Computed values

compound & space group & system & theory & remark & result \\
\hline
near-interface oxygen vacancy in a-Al$_2$O$_3$/a-InGaZnO$_4$ & - & 0.2 Å into the amorphous InGaZnO4 from interface 1, total charge +2, reaction: H in the O vacancy + H on a nearby anion → the vacancy + H2 & HISS + transition-state theory with a kT/h prefactor & one path at one site in one model; not checked against measurements & base-10 logarithm of the zero-point-corrected forward rate in s⁻¹ at 125 °C -6.8; base-10 logarithm of the zero-point-corrected forward rate in s⁻¹ at 400 °C 1.5; log10 of the ZPE-corrected reverse rate constant in s⁻¹ at 125 °C 2.3; log10 of the ZPE-corrected reverse rate constant in s⁻¹ at 400 °C 6.9 \\
zinc-blende boron phosphide & - & boron-site tungsten, net charge: +1, unpaired electrons: 2, free-carrier scattering omitted & PBEsol (partly with r2SCAN force constants) + T-matrix and Boltzmann transport & the same calculation in r2SCAN missed its lab check on dopants that give free carriers; leaves out scattering by the defect's spin or reorientation; from a small supercell, whose images affect the defect strongly & threshold defect concentration (10% decrease in lattice thermal conductivity κ$_{lat}$, 300 K) 1.1e+18 cm^-3; threshold defect concentration (50% decrease in lattice thermal conductivity κ$_{lat}$, 300 K) 1.8e+19 cm^-3 \\
distorted, bare (100) slab of cubic TaN & - & C atom (bonded to H, O and 2 C) of intact adsorbed iPrOH, adsorption density 0.65 nm⁻² & PBEsol ΔSCF on r2SCAN+rVV10 geometries & its lab check passed, but had no case like this; the thin slab distorts; the surface is metastable, as it has a lower form; the slab is probably too thin, so it may be 0.4 eV off; the hole is probably overscreened in this small cell & C 1s XPS peak position on a Fermi-referenced binding-energy scale calibrated with one measured line 287.63 eV \\
B-doped 4H-SiC (P6₃mc, 1.56% of Si sites substituted, 7.6×10²⁰ cm⁻³) & - & periodic supercell, dopant charge state q = 0, h site next to 4 C, undoped r2SCAN cell parameters, site point group 3m, SOC not included & TASK on r2SCAN geometries & the same calculation in HSE06 missed its lab check; another form is close in energy, and other methods may prefer it & Drude optical mass parallel to c for the rigid valence bands of the undoped host with the same number of holes 0.990 m_0; optical effective mass perpendicular to the c axis of the undoped host in the rigid-band approximation at the same hole concentration 1.08 m_0 \\
tellurium-doped Si$_3$Ge (P-4m2) containing 7.5×10²⁰ cm⁻³ of substitutional Te_Si (2.08% of that sublattice) & - & ordered alloy, periodic array of neutral dopants, site beside 2 Si and 2 Ge, at the undoped r2SCAN lattice, site symmetry mm2, no spin-orbit coupling & HSE06 on r2SCAN geometries & not checked against measurements; another form is close in energy, and other methods may prefer it; the sampled k-points may miss some valleys & Fermi level referenced to the CBM in the charged, jellium-compensated undoped cell with as many conduction electrons 0.566 eV \\
reaction Me-amd* → CH3NC(CH3)NCH2* + H* on Al-terminated RuAl(100) & - & Me-amd: N,N'-dimethylacetamidinate & harmonic transition-state theory on RPBE//rev-vdW-DF2 & - & log10 of the forward rate constant in s⁻¹ at 200 °C -4.6; log10 of the forward rate constant in s⁻¹ at 300 °C -1.6; log10 of the forward rate constant in s⁻¹ at 400 °C 0.5; log10 of the site-normalized backward rate constant in s⁻¹ at unit coverages, 300 °C 2.0 \\
gaseous PH(SiH3)⁺ & - & singlet, rearranged, cation of: hydrido(silyl)phosphorus & ωB97X-D3(BJ) & - & d$_{min}$(P–H) 1.412 Å; P–Si separation 2.150 Å \\
bare (0001)-oriented cobalt surface & - & C atom (in CH3; bonded to 3 H, and to 3 Co of the surface) of the adsorbed product of the step SiMe3* → SiMe2* + Me* (earlier: SiMe3(NMe2) dissociates at its bond to NMe2), adsorption density 1.19 nm⁻² & r2SCAN ΔSCF on r2SCAN+rVV10 geometries & not checked against measurements; the product may have lower forms & C 1s core-electron binding energy shift (ΔCEBE) from C with 3 H and one Si as bonded neighbours in an isolated DMATMS molecule, adsorbate-free work function added -0.79 eV; initial-state C 1s binding-energy shift vs. C bound to 3 H and Si in gas-phase (dimethylamino)trimethylsilane, after adding the adsorbate-free substrate's work function 2.42 eV; final-state term of ΔE$_B$(C 1s) relative to C bonded to 3 H and Si in gaseous (CH3)3SiN(CH3)2 (adsorbate-free work function φ added to the surface E$_B$) -3.21 eV \\
rhombohedral BTO & - & titanium-site boron & DFT (r2SCAN) & this charge state isn't settled & nearest-neighbour B–O distance, charge state +3 1.44 Å; off-centre displacement of the B atom at charge +3 0.83 Å; nearest-neighbour B–O distance, charge state +2 1.44 Å; off-centre displacement of the B atom at charge +2 0.75 Å; nearest-neighbour B–O distance, charge state -1 1.39 Å; off-centre displacement of the B atom at charge -1 1.00 Å \\
bis(N,N'-diisopropylacetamidinato)cobalt adsorbed on bare Cu(111) & - & coverage 0.67 per nm², intact & r2SCAN+rVV10 & partly dissociated, with a bond stretched by over 18% & surface deformation energy 0.38 eV; adsorbate contribution to the deformation energy 1.89 eV; adsorbate-surface interaction energy relative to the deformed fragments -4.17 eV; nonlocal dispersion contribution to the adsorption energy -1.63 eV \\
adsorbed Al(CH$_3$)$_2$Cl$_2$ on Al-terminated Al$_3$Ti(110) & - & - & RPBE//rev-vdW-DF2 & the same calculation in rev-vdW-DF2 missed its lab check & ΔE$_{form}$ (ref. Al(s), CH$_4$(g), HCl(g), H$_2$(g)) -1.44 eV \\
hydroxylated monoclinic HfO$_2$ (-111) facet with 2.3 terminal OH and 2.3 μ-OH groups per nm² & - & surface Hf atom (bonded to 6 O, and to Cl of the adsorbate; 1.8 Å below the adsorbate-free surface's top heavy atom) beside the adsorbed product of the step O-HfCl3* + H2O → O-HfCl2(OH)* + HCl (earlier: HfCl4 binds at O-H and loses Cl as HCl), adsorption density 0.76 nm⁻² & HSE06 ΔSCF on r2SCAN+rVV10 geometries & its lab check passed, but had no case like this; its calibration, in a metal, may not carry over; the product may have lower forms; less sure for a transition metal in a compound & Hf 4f7/2 XPS binding energy referred to the vacuum level of the surface before adsorption and calibrated to a single measured peak 21.52 eV \\
the gas-phase dissociative ionization e⁻ + SiH(OEt) → Si(OEt) + H⁺ + 2 e⁻ & - & - & CCSD(T)//ωB97X-D3(BJ) & not checked against measurements & thermochemical threshold at 0 K 16.78 eV \\
free pair of neutral lithium and xenon atoms & - & zero of energy at infinitely separated atoms, lowest electronic state obtained & scalar-relativistic CCSD(T) & not checked against measurements & energy relative to the separated atoms at R = 1.6 Å 6.477 eV; energy relative to the separated atoms at R = 1.8 Å 3.241 eV; energy relative to the separated atoms at R = 2 Å 1.621 eV; energy relative to the separated atoms at R = 2.2 Å 0.830 eV; energy relative to the separated atoms at R = 2.4 Å 0.450 eV; energy relative to the separated atoms at R = 2.6 Å 0.267 eV \\
a bilayer of MoSSe (S-Mo-Se from the bottom) on MoSSe (Se-Mo-S from the bottom) midway between AbA BcB and AbA CaC stacking & - & sites lettered from the bottom, anions in capitals, in an applied vertical field D/ε0, positive upward, atoms held fixed & rev-vdW-DF2 & not checked against measurements & relative energy with respect to AbA BcB stacking at a field of 2 V/nm 16.96 meV per unit cell \\
beta-Si3N4 & P63/m & Ge on Si's site next to interstitial H, in its lowest form at each charge & hybrid DFT (HSE06) & not checked against measurements & ε(+/-) − E$_v$ 3.02 eV; dε(+1/-1)/dP, referenced to the VBM 0 meV/GPa; pressure dependence of the (+1/-1) level depth below E$_C$, d(E$_C$ − E$_T$)/dP 14 meV/GPa \\
gaseous W(NtBu)(NMe2)2 & - & name: (tert-butylimido)bis(dimethylamido)tungsten & ωB97M-V//ωB97X-D3(BJ) & not checked against measurements & IE_v 5.78 eV; adiabatic ionization potential 5.74 eV; adiabatic electron affinity (AEA) 0.28 eV; vertical detachment energy (VDE) of the anion 0.82 eV \\
boron nitride & #216 & nitrogen-site fluorine, in the q = +2 charge state & r2SCAN + T-matrix & not checked against measurements; the defect's scattering is probably a little low; a weak resonance can come from the cell's size & ν$_{res}$ for phonon scattering 6.6 THz \\
reduced-density amorphous InGaZnO$_4$ (ρ = 5.24 g cm⁻³) & - & In atom (neighbours O at 2.05, 2.09, 2.10 and 2.16 Å; H at 1.97 Å; nearest metal Ga at 2.94 Å; 1.97 Å from the defect) at an O vacancy holding one H (charge 0; as H on metal; the missing O was bonded to 1 Ga and 2 Zn; nearest metals Ga at 1.7 Å, Zn at 1.8 Å, Zn at 1.8 Å, In at 3.1 Å and Zn at 3.5 Å) & DFT (r2SCAN) & a learned potential made the glass; it may ionize in a larger cell; this form is never the stable one in HSE06 & s contribution to the local spin moment in the PAW sphere 0.015 electrons; n$_p$↑ − n$_p$↓ within the atomic PAW sphere 0.018 electrons; spin-up minus spin-down d occupation in the atom's PAW sphere 0.006 electrons \\
a-In–Ga–Zn–O with cation ratio In:Ga:Zn = 2:1:1 & - & O atom (bonded to 1 In and 2 Ga; 2.59 Å from the defect) at interstitial H (charge +1; as a hydroxyl; nearest metals In at 2.7 Å, In at 2.7 Å, In at 2.8 Å, In at 3.2 Å and Ga at 3.4 Å) & DFT (r2SCAN) & not checked against measurements; a learned potential made the glass; without the cell's charged background, about 0.2 eV higher per unit of positive charge; with the core hole its sign may differ & initial-state O 1s core-level binding energy shift relative to the O average in the defect-free film 0.14 eV; initial-state contribution to the O 1s binding energy shift, referenced to the same atom with no defect present 0.36 eV \\
nickel monoaluminide & #221 & - & RPBE on rescaled r2SCAN geometries & not checked against measurements & area-normalized bulk ballistic conductance G$_{bal}$/A along [001] at 300 K 0.966 ×10¹⁵ S/m² \\
free pair of neutral neon and xenon atoms & - & Ne → Xe (at rest), vs. E$_{lab}$, classical scattering on the repulsive part of V(r), lowest state found & scalar-relativistic r2SCAN & this method missed its lab check on noble gases' repulsion below 80 eV & elastic stopping cross section at 115 eV 96.3 eV Å²; elastic stopping cross section at 346 eV 173 eV Å²; elastic stopping cross section at 1154 eV 283 eV Å²; elastic stopping cross section at 3461 eV 395 eV Å² \\
dried non-crystalline SiO$_2$ with strained, surface-exposed Si and free OH at an areal density of 1.4 nm⁻² & - & O atom (in C6H15O3Si; bonded to C and Si; accepting an H bond from O) of reacted Si(OEt)4 (split into C6H15O3Si (on O) and C2H5O (on Si)), adsorption density 0.69 nm⁻² & HSE06 ΔSCF on r2SCAN+rVV10 geometries & its lab check passed, but had no case like this; one small patch, and a learned potential made the glass; the surface is metastable, as it has a lower form; other products may be lower & O 1s XPS binding energy referred to the vacuum level of the surface before adsorption and calibrated to a single measured peak 538.15 eV; O 1s relative binding energy (substrate line set to zero) -0.01 eV \\
Si(100)-(2×1), with one H on each dimer atom & - & reaction Ru(dmbd)(CO)3 → Ru(dmbd)(CO)2* + CO (Ru(dmbd)(CO)3 = tricarbonyl(2,3-dimethylbutadiene)ruthenium), 1.18 nm² cell & optB88-vdW//r2SCAN+rVV10 & r2SCAN+rVV10 missed its lab check on barriers & activation barrier from the adsorbed state 1.57 eV; E$_{TS}$ relative to the separated reactants 0.85 eV \\